Computed values

AlF3 [Pm-3m], neutral Al vacancy, 32-atom cell, Al-rich
functional: PET-OMat-S (machine-learned potential)
energy of formation: 17.32 eV

MgZn3O4 (010) [Cm, no. 8], 4.9-Å-thick slab
functional: DFT (PBE)
E_vac − E_CBM: 3.98 eV

WMoTe4 [P-6m2], Br substituting for Te (next to 3 W), 6.25% Br
functional: rVV10
theoretical gap between the highest occupied and lowest unoccupied levels: 0.000 eV

MoSiC2 [P63mc]
functional: r2SCAN meta-GGA
volume per atom: 11.6 A^3/atom

K5Sr2Bi3 [I4/mmm, no. 139]
functional: PET-OMat-S (machine-learned potential)
B_0: 14 GPa

ZrTiPt2Si4 [Pm, no. 6]
functional: r2SCAN meta-GGA
lattice constant a: 4.781 Å
b-axis length: 3.634 Å
lattice constant c: 7.251 Å
conventional unit cell angle β: 90.51 degrees

Hf3ZrSe5S3, sheet
functional: PBE0@PBE
E_vac − E_CBM: 4.45 eV

In2Ga2AlP5 [R3m, no. 160]
functional: PET-OMat-S+D3(BJ) (machine-learned potential)
E_f: -0.32 eV/atom